Computed values

compound  case  functional  remark  result
oxidation of the Si-Si linkage in Si(SiH3)2F-SiH3 (a molecular model of silicon) in aqueous media with H2SO5 as the oxidant  stepwise oxidation by 1 molar preassociated etchant with 3 added explicit waters  r2SCAN-D4/SMD//B3LYP-D4  this method missed its lab check  overall free-energy barrier ΔG‡ (25 °C, largest climb from the reactants or any earlier minimum) 85.0 kJ/mol; log10 of the Eyring rate constant per bond (s⁻¹) at 25 °C and 1 M preassociated etchant -2.1
Si-O bond breaking by aqueous HF/H3PO4 etchant in the Si(CH3)2(OH)-OSi(OH)3 cluster model of low-k carbon-doped oxide  with 3 extra waters treated explicitly, 1 mol L⁻¹ preassembled etchant, via an associative path other than the lowest path identified  LC-ωPBE-D3(BJ)/SMD//B3LYP-D4  this method missed its lab check  overall free-energy barrier ΔG‡ (25 °C, largest climb from the reactants or any earlier minimum) 81.0 kJ/mol